| Crystal | Space group | Case | Functional | Result |
|---|---|---|---|---|
| ordered Sc0.125In0.375Ga0.5N | Pm | point defect Hg_In (site 2 of 3), 1 out of 6 | r²SCAN | unit cell dimension a 5.868 Å; b-axis length 3.343 Å; length of lattice vector c 10.88 Å; mean distance between the dopant and its 4 nearest neighbours 2.234 Å; relative variation of the volume per atom 0.554 % |
| Ca2Pt4Al3Si | P-4m2 | - | r²SCAN | unit cell dimension a 4.165 Å; length of lattice vector c 10.48 Å |
| rock salt SnTe | - | point defect Pt_Sn, 1 out of 16 | r²SCAN | unit cell dimension a 6.305 Å; mean distance between the dopant and its 6 nearest neighbours 2.887 Å; relative variation of the volume per atom -3.069 % |
| D019 Ti3In | - | point defect Pb_Ti, 1 out of 18 | r²SCAN | unit cell dimension a 5.962 Å; length of lattice vector c 4.805 Å; mean distance between the dopant and its 12 nearest neighbours 3.008 Å; relative variation of the volume per atom 1.927 % |
| LaAu6Si2 | P4/mmm | - | r²SCAN | unit cell dimension a 4.377 Å; length of lattice vector c 8.773 Å |
| HgInPSe | R3m | - | HSE06 | unit cell dimension a 4.238 Å; length of lattice vector c 21.09 Å |
| CoNi2Se4 | C2/m | - | r²SCAN | unit cell dimension a 11.89 Å; b-axis length 3.574 Å; length of lattice vector c 6.119 Å; density 7.166 g/cm³; mean NN distance 2.388 Å; conventional unit-cell parameter β 118.7 degrees |
| Ni4Cu3In3 | P-3m1 | - | r²SCAN | unit cell dimension a 4.143 Å; length of lattice vector c 10.06 Å |